Computed values

1. InBr in Cmcm, neutral Li interstitial, 24-atom cell, Br-rich: DFT-PBEsol E_form -0.37 eV
2. NaBa2Ni3O6 in Fmmm, no. 69, neutral Vac_Ba (8-fold site), 24-atom host supercell, chemical potentials taken from the elemental phases: DFT-r2SCAN (remark: doubtful) E_form 7.18 eV
3. La2CuIn7 in P4mm, neutral In vacancy (site 3 of 5), 30-atom cell, from the pure elements: r2SCAN+D3(BJ) E_form -0.21 eV
4. Ta2Sn3Se10 in P-1, no. 2, neutral Vac_Ta, 30-atom host supercell, chemical potentials taken from the elemental phases: DFT-r2SCAN (remark: doubtful: it includes the strain energy of another functional's geometry) E_form 3.81 eV
5. Ru2Ni3CuAl6 in P4mm, no. 99, neutral Vac_Ru (site 1 of 2), 48-atom host supercell, chemical potentials taken from the elemental phases: DFT-PBEsol (remark: doubtful) E_form 1.40 eV
6. ZrTiAs2Te2 in Imm2, no. 44, neutral Vac_Ti, 30-atom host supercell, chemical potentials taken from the elemental phases: r2SCAN+SOC (remark: doubtful: it includes the strain energy of another functional's geometry) E_form 4.38 eV
7. YPtSi in Pnma, neutral Pt vacancy, 24-atom cell, from the pure elements: TPSS (remark: doubtful: it includes the strain energy of another functional's geometry) E_form 3.04 eV
8. BaMg2MnSe4 in Cmcm, no. 63, neutral Vac_Se (next to 3 Mg and 1 Mn), 32-atom host supercell, chemical potentials taken from the elemental phases: DFT-PBEsol (remark: doubtful: it relaxed to a cell whose proportions differ from the given one's by over 8%) E_form 3.25 eV
9. Cr2RhN in P-6m2, no. 187, neutral Vac_Cr, 36-atom host supercell, chemical potentials taken from the elemental phases: DFT (LDA) (remark: doubtful: it includes the strain energy of another functional's geometry) E_form 2.86 eV
10. Y3NiGa3Si2 in P31m, no. 157, neutral Vac_Si, 27-atom host supercell, chemical potentials taken from the elemental phases: PET-OMat-S (machine-learned potential) E_form 1.53 eV
11. LaCoBC in P4/nmm, no. 129, neutral C_i, 32-atom host supercell, chemical potentials taken from the elemental phases: DFT-HSE06 (remark: doubtful: it includes the strain energy of another functional's geometry) E_form -0.99 eV
12. GaAl5As3Sb3 in Cm, no. 8, neutral Vac_Sb (site 3 of 3), 24-atom host supercell, chemical potentials taken from the elemental phases: DFT-r2SCAN (remark: doubtful) E_form 3.59 eV